DFT results

r2SCAN predicts that the 155Gd Mössbauer spectrum of C15 GdFe2 in Fd-3m has an isomer shift against a source in SmPd3 (Gd) of 0.06 mm/s and a quadrupole coupling (Gd) of 0.00 mm/s.
r2SCAN predicts that recoil-free γ-ray resonance absorption by gadolinium-155 in Cu2GdLaO2Se2 in P4mm, #99 has an isomer shift against a source in SmPd3 (Gd) of 0.55 mm/s, a quadrupole coupling (Gd) of 7.30 mm/s, a field gradient Vzz (Gd) of 16.6 ×10²¹ V/m² and a field gradient's asymmetry (Gd) of 0.00.
r2SCAN gives recoil-free γ-ray resonance absorption by gadolinium-155 in Bi2GdO4F in P4/mmm, #123 an isomer shift against a source in SmPd3 (Gd) of 0.51 mm/s, a quadrupole coupling (Gd) of -4.40 mm/s, a field gradient Vzz (Gd) of -9.99 ×10²¹ V/m² and a field gradient's asymmetry (Gd) of 0.00.
r2SCAN+rVV10 gives recoil-free γ-ray resonance absorption by gadolinium-155 in GdCsSe4 in P4/nbm, #125 an isomer shift against a source in SmPd3 (Gd) of 0.58 mm/s, a quadrupole coupling (Gd) of 1.44 mm/s, a field gradient Vzz (Gd) of 3.26 ×10²¹ V/m² and a field gradient's asymmetry (Gd) of 0.00.
r2SCAN predicts that the 155Gd Mössbauer spectrum of Gd2C3 in I-43d has an isomer shift against a source in SmPd3 (Gd) of 0.55 mm/s, a quadrupole coupling (Gd) of -5.21 mm/s, a field gradient Vzz (Gd) of -11.8 ×10²¹ V/m² and a field gradient's asymmetry (Gd) of 0.00.
r2SCAN+rVV10 predicts that recoil-free γ-ray resonance absorption by gadolinium-155 in GdSbAt6 in C2, #5 has an isomer shift against a source in SmPd3 (Gd) of 0.52 mm/s, a quadrupole coupling (Gd) of 0.23 mm/s, a field gradient Vzz (Gd) of 0.52 ×10²¹ V/m² and a field gradient's asymmetry (Gd) of 0.37.
r2SCAN gives the 155Gd Mössbauer spectrum of Eu3GdAl8 in R3m an isomer shift against a source in SmPd3 (Gd) of 0.41 mm/s, a quadrupole coupling (Gd) of 0.72 mm/s, a field gradient Vzz (Gd) of 1.63 ×10²¹ V/m² and a field gradient's asymmetry (Gd) of 0.00.
r2SCAN predicts that recoil-free γ-ray resonance absorption by gadolinium-155 in alpha-KGW has an isomer shift against a source in SmPd3 (Gd) of 0.58 mm/s, a quadrupole coupling (Gd) of -2.61 mm/s, a field gradient Vzz (Gd) of -5.92 ×10²¹ V/m² and a field gradient's asymmetry (Gd) of 0.55.
r2SCAN predicts that the 155Gd Mössbauer spectrum of GdScO2 in R-3m has an isomer shift against a source in SmPd3 (Gd) of 0.53 mm/s, a quadrupole coupling (Gd) of 9.09 mm/s, a field gradient Vzz (Gd) of 20.7 ×10²¹ V/m² and a field gradient's asymmetry (Gd) of 0.00.
r2SCAN+rVV10 gives recoil-free γ-ray resonance absorption by gadolinium-155 in GdRb3Br6 in C2, #5 an isomer shift against a source in SmPd3 (Gd) of 0.53 mm/s, a quadrupole coupling (Gd) of -0.67 mm/s, a field gradient Vzz (Gd) of -1.52 ×10²¹ V/m² and a field gradient's asymmetry (Gd) of 0.25.
r2SCAN gives recoil-free γ-ray resonance absorption by gadolinium-155 in Ga3CuGd in I4mm, #107 an isomer shift against a source in SmPd3 (Gd) of 0.63 mm/s, a quadrupole coupling (Gd) of 3.68 mm/s, a field gradient Vzz (Gd) of 8.36 ×10²¹ V/m² and a field gradient's asymmetry (Gd) of 0.00.
r2SCAN predicts that the 155Gd Mössbauer spectrum of GdY3Au4 in Pm has an isomer shift against a source in SmPd3 (Gd) of 0.25 mm/s, a quadrupole coupling (Gd) of 4.14 mm/s, a field gradient Vzz (Gd) of 9.40 ×10²¹ V/m² and a field gradient's asymmetry (Gd) of 0.43.
r2SCAN gives recoil-free γ-ray resonance absorption by gadolinium-155 in Zn2CuGd in Cmcm, #63 an isomer shift against a source in SmPd3 (Gd) of 0.34 mm/s, a quadrupole coupling (Gd) of 2.79 mm/s, a field gradient Vzz (Gd) of 6.35 ×10²¹ V/m² and a field gradient's asymmetry (Gd) of 0.87.
r2SCAN gives the 155Gd Mössbauer spectrum of Gd2CoAl4Ge2 in I4/mmm an isomer shift against a source in SmPd3 (Gd) of 0.54 mm/s, a quadrupole coupling (Gd) of 1.77 mm/s, a field gradient Vzz (Gd) of 4.02 ×10²¹ V/m² and a field gradient's asymmetry (Gd) of 0.06.
r2SCAN+rVV10 predicts that recoil-free γ-ray resonance absorption by gadolinium-155 in C14H11GdN2O11 in P-1, #2 has an isomer shift against a source in SmPd3 (Gd) of 0.59 mm/s, a quadrupole coupling (Gd) of 2.91 mm/s, a field gradient Vzz (Gd) of 6.60 ×10²¹ V/m² and a field gradient's asymmetry (Gd) of 0.40.
r2SCAN gives the 155Gd Mössbauer spectrum of La2GdMg3Pt2Au in Amm2 an isomer shift against a source in SmPd3 (Gd) of 0.24 mm/s, a quadrupole coupling (Gd) of -3.16 mm/s, a field gradient Vzz (Gd) of -7.19 ×10²¹ V/m² and a field gradient's asymmetry (Gd) of 0.42.
r2SCAN predicts that recoil-free γ-ray resonance absorption by gadolinium-155 in SnGd2S5 in Pbam, #55 has an isomer shift against a source in SmPd3 (Gd) of 0.60 mm/s, a quadrupole coupling (Gd) of 4.42 mm/s, a field gradient Vzz (Gd) of 10.0 ×10²¹ V/m² and a field gradient's asymmetry (Gd) of 0.71.
r2SCAN predicts that recoil-free γ-ray resonance absorption by gadolinium-155 in Gd2(C2O4)(HPO3)2·4H2O in P-1, #2 has an isomer shift against a source in SmPd3 (Gd) of 0.58 mm/s, a quadrupole coupling (Gd) of 2.23 mm/s, a field gradient Vzz (Gd) of 5.07 ×10²¹ V/m² and a field gradient's asymmetry (Gd) of 0.85.
r2SCAN+rVV10 gives recoil-free γ-ray resonance absorption by gadolinium-155 in InGdTe2 in R-3m, #166 an isomer shift against a source in SmPd3 (Gd) of 0.55 mm/s, a quadrupole coupling (Gd) of -0.34 mm/s, a field gradient Vzz (Gd) of -0.77 ×10²¹ V/m² and a field gradient's asymmetry (Gd) of 0.15.
r2SCAN predicts that the 155Gd Mössbauer spectrum of GdAlO3 in Pm-3m has an isomer shift against a source in SmPd3 (Gd) of 0.68 mm/s and a quadrupole coupling (Gd) of 0.00 mm/s.
r2SCAN predicts that recoil-free γ-ray resonance absorption by gadolinium-155 in WGdN3 in P21/m, #11 has an isomer shift against a source in SmPd3 (Gd) of 0.52 mm/s, a quadrupole coupling (Gd) of -6.46 mm/s, a field gradient Vzz (Gd) of -14.7 ×10²¹ V/m² and a field gradient's asymmetry (Gd) of 0.67.
r2SCAN predicts that recoil-free γ-ray resonance absorption by gadolinium-155 in V4Bi3GdO16 in C222, #21 has an isomer shift against a source in SmPd3 (Gd) of 0.61 mm/s, a quadrupole coupling (Gd) of 2.75 mm/s, a field gradient Vzz (Gd) of 6.25 ×10²¹ V/m² and a field gradient's asymmetry (Gd) of 0.21.
r2SCAN gives the 155Gd Mössbauer spectrum of RaGd2Si3O10 in P21/m an isomer shift against a source in SmPd3 (Gd) of 0.50 mm/s, a quadrupole coupling (Gd) of 3.77 mm/s, a field gradient Vzz (Gd) of 8.56 ×10²¹ V/m² and a field gradient's asymmetry (Gd) of 0.82.
r2SCAN gives recoil-free γ-ray resonance absorption by gadolinium-155 in gadolinium iodate (Gd(IO3)3) in P21/c, #14 an isomer shift against a source in SmPd3 (Gd) of 0.59 mm/s, a quadrupole coupling (Gd) of 5.00 mm/s, a field gradient Vzz (Gd) of 11.4 ×10²¹ V/m² and a field gradient's asymmetry (Gd) of 0.59.